Computed values

According to r²SCAN+D3(BJ), a (100)-oriented In2CuAsS2 surface (space group I-4m2) (film thickness 8.1 Å) has a surface energy of 0.65 J/m².

According to DFT-PBEsol, a (10-10)-oriented Ni2W surface (space group P6/mmm) (film thickness 7.0 Å) has a surface energy of 3.07 J/m².

At the DFT-r2SCAN level, a (100)-oriented Rh2O3(II)-type iron(III) oxide surface (space group Pbcn) (film thickness 10.3 Å) shows a surface energy of 0.96 J/m². In experiments on Fe2O3 (R-3c), the mean surface energy is 1.35 J/m² (300 K).

According to MACE-MPA-0 (machine-learned potential), a (010)-oriented CuRh5 surface (space group C2/m) (film thickness 7.5 Å) has a surface energy of 2.18 J/m².

According to r²SCAN+SOC, a (11-20)-oriented Sn6InCu3Au2 surface (space group R-3) (film thickness 11.2 Å) (remark: doubtful: it includes the strain energy of another functional's geometry) has a surface energy of 0.59 J/m².

According to DFT-PBEsol, a (10-10)-oriented BiInO2 surface (space group P6_3/mmc) (film thickness 14.5 Å) has a surface energy of 0.68 J/m².

At the PET-OMAD-S (machine-learned potential) level, a (110)-oriented rock salt gallium(III) nitride surface (space group Fm-3m) (film thickness 7.5 Å) shows a surface energy of 1.94 J/m².

At the HISS+SOC level, a (001)-oriented Pd4W surface (space group I4/m) (film thickness 9.6 Å) (remark: doubtful: it includes the strain energy of another functional's geometry) shows a surface energy of 2.18 J/m².

According to rev-vdW-DF2, the (10-10) surface of Ca3IrAl3Si2 (space group P-62m) (5.9 Å film) (remark: doubtful: it includes the strain energy of another functional's geometry) has a surface energy of 1.29 J/m².

According to DFT-PBEsol, a (10-10)-oriented ordered Zr0.5Ti0.5N surface (space group P-3m1) (film thickness 6.3 Å) has a surface energy of 2.89 J/m².

At the GAM level, the (110) surface of AgCu5Zn4 (space group P4/mmm) (6.2 Å film) (remark: doubtful: it includes the strain energy of another functional's geometry) shows a surface energy of 1.12 J/m².

According to HISS, the (100) surface of GaO (space group Immm) (9.8 Å film) (remark: doubtful: it includes the strain energy of another functional's geometry) has a surface energy of 1.14 J/m².

At the HSE03 level, a (100)-oriented CuRuCaSi2 surface (space group I-4m2) (film thickness 6.0 Å) (remark: doubtful: it includes the strain energy of another functional's geometry) shows a surface energy of 1.44 J/m².

According to DFT-PBEsol, a (010)-oriented Mo3V2Ta3 surface (space group Immm) (film thickness 9.0 Å) has a surface energy of 2.85 J/m².

According to DFT (LDA), the (110) surface of MgSc3Ru2 (space group P4/mmm) (4.5 Å film) (remark: doubtful: it includes the strain energy of another functional's geometry) has a surface energy of 1.64 J/m².

At the DFT-r2SCAN level, the (001) surface of Ir2In5 (space group C2/c) (11.4 Å film) shows a surface energy of 1.14 J/m².

At the HSEsol level, a (10-10)-oriented SnSc2MgO6 surface (space group P-3m1) (film thickness 5.8 Å) (remark: doubtful: it includes the strain energy of another functional's geometry) shows a surface energy of 0.95 J/m².

According to optB88-vdW, a (110)-oriented CuRh4Hf5 surface (space group P4/mmm) (film thickness 9.2 Å) (remark: doubtful: it includes the strain energy of another functional's geometry) has a surface energy of 1.83 J/m².

According to r²SCAN+D3(BJ)-ATM+SOC, a (101)-oriented Ga4V2Hf surface (space group I4/mmm) (film thickness 16.0 Å) (remark: doubtful: it includes the strain energy of another functional's geometry) has a surface energy of 1.85 J/m².

According to DFT (LDA), a (010)-oriented scandium niobate surface (space group C2/c) (film thickness 10.5 Å) (remark: doubtful: it includes the strain energy of another functional's geometry) has a surface energy of 1.34 J/m².

According to DFT (LDA), a (11-20)-oriented InCdRbCl6 surface (space group P312) (film thickness 10.0 Å) (remark: doubtful: it includes the strain energy of another functional's geometry) has a surface energy of 0.28 J/m².

At the MACE-MPA-0 (machine-learned potential) level, the (110) surface of Sc3RhCo2 (space group P4/mmm) (8.8 Å film) shows a surface energy of 1.60 J/m².

According to DFT-HSE06, a (10-10)-oriented thallium(I) nitrite surface (space group P3_121) (film thickness 15.9 Å) (remark: doubtful: the cells may differ in a second way, such as a distortion that only some of them made, so their differences needn't come from the stated change) has a surface energy of 0.04 J/m².

According to DFT (LDA), the (11-20) surface of SrHSBr (space group P63mc) (11.7 Å film) (remark: doubtful: it includes the strain energy of another functional's geometry) has a surface energy of 0.37 J/m².

According to r²SCAN+rVV10, a (010)-oriented Pb6S2SeTe3 surface (space group C2/m) (film thickness 13.2 Å) has a surface energy of 0.46 J/m².

According to DFT (LDA), the (001) surface of Ti5C4O (space group Immm) (7.6 Å film) (remark: doubtful: it includes the strain energy of another functional's geometry) has a surface energy of 3.90 J/m².

According to r²SCAN+SOC, a (101)-oriented Ga2Nb2Ti surface (space group P4/mbm) (film thickness 12.4 Å) (remark: doubtful: it includes the strain energy of another functional's geometry) has a surface energy of 2.37 J/m².

According to DFT-PBEsol, the (100) surface of Hf2TiGa2 (space group P4/mbm) (3.5 Å film) has a surface energy of 2.33 J/m².

At the SevenNet-0 (machine-learned potential) level, the (100) surface of AgCo2NiF8 (space group Cmmm) (9.9 Å film) (remark: not the ground state) shows a surface energy of 0.48 J/m².

At the DFT-PBEsol level, a (11-20)-oriented Ga2Pd2ScY surface (space group P-3m1) (film thickness 6.6 Å) shows a surface energy of 1.68 J/m².

At the DFT-r2SCAN level, a (001)-oriented PtIrCa4 surface (space group C2/c) (film thickness 10.5 Å) shows a surface energy of 0.85 J/m².

At the DFT (LDA) level, a (10-11)-oriented AlGa2Ca4 surface (space group R-3m) (film thickness 13.1 Å) (remark: doubtful: it includes the strain energy of another functional's geometry) shows a surface energy of 0.90 J/m².